First-principles data

TiNb4C4 in I4/m, O_C defect, substitution level 1/16 by WC (remark: doubtful: it includes the strain energy of another functional's geometry) -> energy of substitution -2.42 eV